Formula; Symmetry; System; Theory; Result
MgB₂ZrO₆; R3̄; -; mBJ; calculated bandgap 5.29 eV
Mg₃PAs; Cmme; -2% biaxial strain in the (100) plane; DFT (PBE); "strain energy 7.114 meV atom⁻¹; mean biaxial stress (tension positive) -2.553 GPa"
Fe2Ni; I4/mmm; at 4.5 GPa; DFT (PBE); magnetic moment per atom 1.84 Bohr magnetons per atom
NaCl-type VH; -; -; SevenNet-0 (machine-learned potential); volume 7.7 Å3/atom
SnGeHfSiO8; Imm2; -; RPBE; me* 0.31 m0
KNa3Ga6; I4mm; +1.5% biaxial strain in the (001) plane; DFT-LDA; volume 23.4 Å3/atom
Pb2ZrHfO6; Fm-3m; -; DFT (PBE); me* 0.28 m0
ordered AlP₀.₂₅As₀.₇₅; Pmm2; -; DFT (PBE); lowest ω_opt(Γ) (< 0 if imaginary) 87.04 cm⁻¹
V6SnSb; Pm-3; +2% biaxial strain in the (110) plane; WC; electronic density of states near the Fermi level (within about 0.2 eV) 0.983 states/eV per atom
ordered Cs₀.₅K₀.₅Br; R3̄m; at 2 GPa; DFT (PBEsol); "G_VRH 7.85 GPa; polycrystalline Young's modulus (Hill) 21.16 GPa; C11 32.94 GPa; C12 13.67 GPa; C13 21.83 GPa"
Janus SnSSe; P3m1; -; PBE+D3(BJ); "G_VRH 21.27 GPa; polycrystalline Young's modulus (Hill) 53.11 GPa; C11 113.2 GPa; C12 30.82 GPa; C13 15.53 GPa"
ordered Ga₀.₅Al₀.₅N; R3m; R3m order with 12% unlike pairs; PBEsol0; calculated bandgap 4.28 eV
PbCdSSe; R3m; at 2 GPa; HSE06@PBE; calculated minimum direct band gap 1.378 eV
ordered Sn₀.₅Ge₀.₅O₂; Cmmm; -0.5% biaxial strain in the (001) plane; DFT (PBEsol); volume 10.7 Å3/atom
Si₄CGe₃; Amm2; +0.8% uniaxial strain along [010]; PBE+D3(BJ); "strain energy 0.639 meV atom⁻¹; uniaxial normal stress (compression negative) 1.317 GPa"
ordered Si₀.₅Ge₀.₅; P3m1; +1% uniaxial strain along [1-100]; DFT-LDA; ⟨ε⊥⟩ -0.175 %